When amorphous germanium-silicon-antimony-selenium (15 at.% Ge, 12 at.% Si, 27 at.% Sb and 46 at.% Se) is calculated with r2SCAN with HSE06's shift (remark: a learned potential made the glass), the refractive index (1550 nm) is 3.336.
When amorphous Hf26Zr4Ti3.3O66.7 is calculated with r2SCAN+rVV10 (remark: a learned potential made the glass), the volumetric mass density is 8.516 g cm⁻³, the elastic modulus is 145 GPa, the mean number of nearest neighbours around a cation is 6.38, the average bond length is 2.094 angstrom and the per-atom formation energy is -3.68 eV/atom.